Computed values

## two-atom system of uncharged Cu and La in free space, lowest electronic state found, positive if the La end is positive
scalar-relativistic r2SCAN results
dipole moment with the atoms 0.7 Å apart: 1.59 D
dipole moment with the atoms 0.8 Å apart: 2.13 D
dipole moment with the atoms 0.9 Å apart: 2.94 D
dipole moment with the atoms 1 Å apart: 4.06 D
dipole moment with the atoms 1.1 Å apart: 5.06 D
dipole moment with the atoms 1.2 Å apart: 5.75 D

## gaseous GeClBr2, name: dibromochlorogermyl radical
ωB97M-V without VV10//ωB97X-D3(BJ) results
permanent electric dipole moment: 1.08 D

## gaseous B(iBu)Cl2
PBE0-D3(BJ) results
permanent electric dipole moment: 1.55 D
energy of the highest-lying occupied molecular orbital: -8.74 eV
theoretical ε_LUMO − ε_HOMO: 7.49 eV
zero-point energy (ZPE): 337.4 kJ/mol
absolute entropy at 298 K (standard state): 396 J/(mol K)
harmonic wavenumber of the strongest infrared band: 935 cm⁻¹

## two-atom system of uncharged Fe and Ru in free space, lowest electronic state found, positive if the Ru end is positive
scalar-relativistic r2SCAN results
dipole moment with the atoms 0.6 Å apart: 0.11 D
dipole moment with the atoms 0.7 Å apart: 0.30 D
dipole moment with the atoms 0.8 Å apart: 0.28 D
dipole moment with the atoms 0.9 Å apart: 0.26 D
dipole moment with the atoms 1 Å apart: 0.08 D
dipole moment with the atoms 1.1 Å apart: 0.25 D